methylated amorphous SiO2 with 2.8 Si-CH3/nm² and 1.4 OH/nm² (model of SiOCH), reaction O-H* + SiMe(NMe2)3 → O-SiMe(NMe2)2* + HNMe2 (SiMe(NMe2)3 = tris(dimethylamino)(methyl)silane), lateral cell area 1.45 nm², under 10 Pa of gas | transition-state theory on optB88-vdW//r2SCAN+rVV10 (remark: r2SCAN+rVV10 missed its lab check on sticking probabilities; one patch of a glass that a learned potential made; the slab may have a lower form) | Arrhenius activation energy at 250 °C, relative to the adsorbed state: 0.60 eV | log10 of the first-order rate constant for reaction of the adsorbed species, in s⁻¹, at 250 °C: 4.8 | log10 of the backward rate constant (s⁻¹) at 250 °C: -2.1 | log10 of the reactive sticking coefficient at 250 °C: -4.2
clean RuO2(110), reaction aniline → C6H6N* + H* (by C-H scission), lateral cell area 1.18 nm², under 10 Pa of gas | transition-state theory on rev-vdW-DF2//r2SCAN+rVV10 (remark: this method missed its lab check on sticking probabilities; its electronic state is in doubt; r2SCAN+rVV10's magnetism here may be an artefact; with estimated vibrations) | Arrhenius activation energy at 250 °C, relative to the adsorbed state: 0.47 eV | log10 of the first-order rate constant for reaction of the adsorbed species, in s⁻¹, at 250 °C: 8.2 | log10 of the backward rate constant (s⁻¹) at 250 °C: 8.2 | log10 of the forward rate per site in s⁻¹ at 250 °C, ignoring the reverse reaction: 4.4